{"compound": "amorphous SiO2 with 4.1 OH per 100 Å² of surface", "system": "reaction Ru(tmm)(CO)3 → Ru(tmm)(CO)2* + CO (Ru(tmm)(CO)3 = tricarbonyl(trimethylenemethane)ruthenium) at a full inhibitor layer of butanoic acid (bound by nPrCOOH + OH* → C4H7O2* + H2O; 3.4 per nm²), less one molecule per cell,, 1.45 nm² cell", "method": "HSE06-D3(BJ)//r2SCAN+rVV10", "remark": "not checked against measurements; an unconfirmed saddle; one patch of a glass that a learned potential made; the slab has a lower form", "energy of the transition state with respect to the separated reactants [eV]": 1.07, "reaction barrier from the adsorbed state [eV]": 1.69, "ΔETS = ETS(with inhibitor) − ETS(without inhibitor), best site on each surface [eV]": 0.13}